## ruthenium at the symmetric [001] tilt boundary Σ13 (510) of bcc molybdenum, on Mo sites, solute coverage 1.32 atoms/nm²
r²SCAN results
minimum Ru-Mo distance: 2.52 angstrom
net atomic charge of the Ru solute from Bader analysis: -0.89 e
change in grain boundary normal expansion with respect to the clean boundary: -0.02 angstrom